Computed values

compound	space group	functional	result
Fe2Al4Si5O18	Cccm	r2SCAN+U	nearest neighbours (Si–O) 1.58 Å; nearest neighbours (Al–O) 1.71 Å; nearest neighbours (Fe–O) 2.14 Å
orthorhombic HgZnSe2	Pna21, No. 33	r2SCAN+rVV10	nearest neighbours (Zn–Se) 2.44 Å; nearest neighbours (Hg–Se) 2.66 Å
orthorhombic YWN3	Ama2, No. 40	r2SCAN	nearest neighbours (W–N) 1.79 Å; nearest neighbours (Y–N) 2.30 Å
elpasolite cesium sodium yttrium fluoride	-	r2SCAN	nearest neighbours (Y–F) 2.18 Å; nearest neighbours (Na–F) 2.34 Å; nearest neighbours (Cs–F) 3.19 Å